Calculated properties

compound  space group  system  functional  remark  result
BaCo2Ga5 (010) surface  Immm  6.9 Å film  DFT-r2SCAN  doubtful  N(E) within ~0.2 eV of EF 0.456 states/eV per atom
Ta2Mo5 (10-11) surface  R-3m  3.8 Å film  HSE12s  -  N(E) within ~0.2 eV of EF 0.933 states/eV per atom
Ta4WMo5 (110) surface  P4/mmm  9.0 Å film  r2SCAN+SOC  doubtful  N(E) within ~0.2 eV of EF 0.678 states/eV per atom
Sc5SnBi4 (001) surface  I4/m  8.9 Å film  DFT (LDA)  -  N(E) within ~0.2 eV of EF 0.492 states/eV per atom
Sc5IrZn4  P4/mmm  (110) surface, 9.3 Å film  DFT-PBEsol  -  N(E) within ~0.2 eV of EF 0.927 states/eV per atom
V2Te3  C2/m  sheet, 1 layer  HSE06+D3(BJ)  -  N(E) within ~0.2 eV of EF 0.291 states/eV per atom
MnFe2Pt  I4/mmm  -  PBEsol+SOC  not the ground state  N(E) within ~0.2 eV of EF 0.926 states/eV per atom; largest atomic spin magnetic moment 3.088 μ_B; largest magnitude of the atomic orbital moment μL 0.073 μ_B
Ba2La4As3N2 (101) surface  I4/mmm  4.8 Å film  DFT-r2SCAN  -  N(E) within ~0.2 eV of EF 0.475 states/eV per atom